{"compound": "clean m-HfO2(-111)", "system": "F atom (in F5W; bonded to W, and to Hf of the surface; one of 2 alike) of reacted WF6 (split into F5W (on Hf and O) and F (on Hf)), adsorbed at an areal density of 0.76/nm²", "method": "r2SCAN on r2SCAN+rVV10 geometries", "remark": "other products may be lower", "Bader atomic charge q(F) in the electronic ground state [e]": -0.73, "QTAIM charge of F in the presence of the core hole, including the hole's charge [e]": -0.03, "ΔN_Bader of the adsorbate (core-hole state minus ground state, overestimates charge transfer)": 0.22, "spread of initial-state F 1s binding-energy shifts over like sites (maximum minus minimum) [eV]": 0.24}
{"compound": "dried a-SiO2 slab with a free OH coverage of 1.4 nm⁻² and strained Si exposed at the surface", "system": "F atom (in FN; bonded to N; accepting an H bond from O) of reacted NF3 (split into FNO (with O from the slab, with no bond to the surface) and 2 × F (on Si)), adsorbed at an areal density of 0.69/nm²", "method": "r2SCAN on r2SCAN+rVV10 geometries", "remark": "one small patch, and a learned potential made the glass; the surface is metastable, as it has a lower form; other products may be lower; less sure, as electrons probably drifted into a level that the hole pulls down", "QTAIM charge of F in the presence of the core hole, including the hole's charge [e]": 0.07, "ΔN_Bader of the adsorbate (core-hole state minus ground state, overestimates charge transfer)": 0.39}